| formula | symmetry | system | functional | remark | result | observed |
|---|---|---|---|---|---|---|
| In2Se2S | P3m1, trigonal | - | r2SCAN+rVV10 | - | theoretical Eg^dir 0.22 eV | - |
| KSc5Ir4Au2 | P4/mmm | - | PBEsol | - | net magnetic moment μ 0.00 μ_B/atom | - |
| Cu4Hf8NaSi8As4Te2Se2Cl | P4/nmm, tetragonal | - | r2SCAN+rVV10 | - | net magnetic moment μ 0.00 μ_B/atom | - |
| alpha-Fe2O3 | R-3c | (11-20) surface | r2SCAN | - | γ_surf 1.39 J m-2 | Fe2O3 (haematite, R-3c): mean surface energy = 1.357 J/m² (surface free energy in vacuo) |
| NaTi4Ta5C8Sb2 | R-3m | - | r2SCAN | - | mean atomic volume 12.9 A^3/atom | - |
| Ba4CeMn3P8O32 | C2/m, monoclinic | - | r2SCAN+U | - | E_f -2.74 eV atom⁻¹ | - |
| Co16MoNb15Ge12Si4 | I-43m, cubic | (310) surface, NSP calculation | r2SCAN | - | γ_surf 2.79 J m-2 | - |
| MnS2O8 | P-3, trigonal | - | r2SCAN+U+rVV10 | - | theoretical bandgap 1.57 eV | - |
| CoY2Si | P63/mmc, hexagonal | - | r2SCAN | - | density 4.61 g/cm³; ΔE vs. competing phases 100 meV per atom; cohesive energy of the solid 4.88 eV atom⁻¹; N(EF) 0.78 per eV per atom | - |
| CuIr7O17 | P-1 | - | r2SCAN | - | maximum local magnetic moment 0.62 Bohr magnetons; magnetization 0.00 T; absolute DOS spin polarization at EF 5 % | - |
| AlPd5Na2I2Cl2 | I4/mmm, tetragonal | - | r2SCAN+rVV10 | the magnetic order is undecided | maximum local magnetic moment 0.22 Bohr magnetons; magnetization 0.05 T; absolute DOS spin polarization at EF 72 %; energy of the lowest non-ferromagnetic order relative to the ferromagnetic state -0.1 meV per magnetic atom | - |
| Ga8Pd3Tb3 | Immm, orthorhombic | (001) surface | r2SCAN | on (001), with the saddle 0.01 eV below the gas | r2SCAN E_act for surface dissociation of H2 (gas-phase initial state) 0 eV | - |